r2SCAN+rVV10 gives C₁₀H₁₂N₄O₃ (P2₁, monoclinic) a formation enthalpy of -0.20 eV/atom.

r²SCAN gives Y₂RhIrAl₄ (Amm2, orthorhombic) a formation enthalpy of -0.90 eV/atom.

r2SCAN+rVV10 gives Ag5PSe4Br2 (Amm2) a formation enthalpy of -0.25 eV/atom.

r²SCAN gives CaLaMgZn (P4mm, tetragonal) a formation enthalpy of -0.19 eV/atom.

r2SCAN+rVV10 predicts that BaGdAgSe₃ (Cmcm, orthorhombic) has a formation enthalpy of -1.80 eV/atom.

r²SCAN predicts that Nb₂MnRu₃ (P6₃/mmc, hexagonal) has a formation enthalpy of -0.13 eV/atom.

r²SCAN gives V2W2Cr (C2/m) a formation enthalpy of 0.00 eV/atom.

r²SCAN predicts that SrPt₄B₄ (I4/m, tetragonal) has a formation enthalpy of -0.47 eV/atom.